When Re6BC2 [P63/mmc] is calculated with DFT (r2SCAN), the shear modulus μ is 256 GPa and the tensile modulus is 636 GPa. We ran DFT (r2SCAN) on BeCu$_2$Se$_4$Si [Pc] and found that its crystallographic density D$_x$ is 5.06 g/cm^3, its E$_{hull}$ (compound itself excluded from the hull) is 7 meV per atom and its cohesion energy is 3.80 eV per atom. When CsH$_8$Tc [P2/m] is calculated with DFT (r2SCAN), the average volume per atom is 12.3 Å³/atom. We ran r²SCAN+rVV10 on CuScSrTe$_3$ [Cmcm] and found that its crystallographic density D$_x$ is 5.83 g/cm^3, its E$_{hull}$ (compound itself excluded from the hull) is -10 meV per atom and its cohesion energy is 4.27 eV per atom. When MoCl4 [Immm] is calculated with r²SCAN+rVV10, the max. atomic moment is 0.63 Bohr magnetons, the magnetization is 0.10 T, the magnitude of the spin polarization at the Fermi level is 100 % and the energy of the lowest non-ferromagnetic order relative to the ferromagnetic state is 2 meV per magnetic atom. We ran DFT-PBE on AuGeLa [P6$_3$/mmc] and found that its crystallographic density D$_x$ is 9.31 g/cm^3, its cohesion energy is 4.55 eV per atom and its total DOS at the Fermi energy is 0.30 per eV per atom. We ran DFT (r2SCAN) on sulvanite-type Cu$_3$TaTe$_4$ and found that its crystallographic density D$_x$ is 6.89 g/cm^3 and its E$_{hull}$ (compound itself excluded from the hull) is -93 meV per atom. When F$_4$HgPb [I4$_1$/amd] is calculated with optB86b-vdW, the net magnetic moment μ is 0.00 μ_B/atom. When (C$_2$H$_6$O)$_2$(Br$_2$) [C2] is calculated with r²SCAN+D4, the calculated VBM–CBM gap is 2.60 eV. When AlNaO$_6$Pt$_2$ [C2] is calculated with r²SCAN+rVV10, the net magnetic moment μ is 0.00 μ_B/atom. We ran an optimally tuned hybrid with spin-orbit coupling on CsAg3TiS4 [P-43m] and found that its calculated VBM–CBM gap is 2.89 eV. When AgNa$_2$Sb [Cmcm] is calculated with DFT (r2SCAN), the shear modulus μ is 16 GPa and the tensile modulus is 40 GPa.